Simulation summary

PBEsol predicts that Si: silicon with 1 As and 3 Si added, in charge state +2, structure 3adf91 has a total energy change from the initial state of 0.35 eV.
PBEsol predicts that Cu: the Cu(100) surface with 2 Cu and 1 Si added, structure 27e850 has a total energy change from the initial state of -0.56 eV.
PBEsol predicts that HfO2: the (−111) surface of monoclinic HfO2 with 5 F and 1 H added, and 2 O removed, structure e161f4 has a total energy change from the initial state of -1.15 eV.
PBEsol gives SiO2: α-quartz with 1 N and 3 H added, in charge state +1, structure 67cb7a a total energy change from the initial state of -4.76 eV.
DFT-r2SCAN gives GaN: GaN with 2 Mg, 1 O and 2 H added, and 2 Ga and 1 N removed, in charge state −1, structure 53898b a total energy change from the initial state of -2.89 eV.
PBEsol gives MgO: MgO with 1 C and 2 O added, and 2 Mg removed, in charge state −2, structure e60196 a total energy change from the initial state of -2.22 eV.
PBEsol predicts that WS2: monolayer WS2 with 4 O added and 1 S removed, structure 87910e has a total energy change from the initial state of -5.06 eV.
PBEsol gives Ru: the Ru(0001) surface with 1 C, 2 N and 2 H added, structure 787f91 a total energy change from the initial state of -3.81 eV.
DFT-r2SCAN gives Al2O3: α-Al2O3 with 1 Hf, 2 O and 1 H added, and 1 Al removed, in charge state +2, structure e2da2d a total energy change from the initial state of -1.29 eV.
PBEsol gives Ge: the Ge(001) surface with 3 P and 3 H added, structure f4d453 a total energy change from the initial state of 0.56 eV.
PBEsol predicts that SiC: 4H-SiC with 3 O added and 1 C removed, in charge state +2, structure 614cfa has a total energy change from the initial state of 0.63 eV.